First-principles data

With GGA-PBE, we obtain for SrPbF4 in R-3m (+2% biaxial strain in the (0001) plane) an average volume per atom of 18 Å^3/atom.
When HfN (Fm-3m) is measured, the shear modulus is 141 GPa (isotropic average), the Young's modulus is 464 GPa (NaCl type), the C11 is 679 GPa (rock salt) and the C12 is 119 GPa (rock salt). With GGA-PBE, we obtain for rock-salt HfN in Fm-3m a DOS within ~0.2 eV of E$_F$ of 0.300 states/eV per atom, a mean carrier speed at the Fermi energy of 11.07 10⁵ m/s, a G$_H$ of 153.0 GPa, an aggregate Young's modulus Y (VRH) of 386.7 GPa, an elastic constant C$_{11}$ of 598.9 GPa and an elastic constant C$_{12}$ of 109.9 GPa.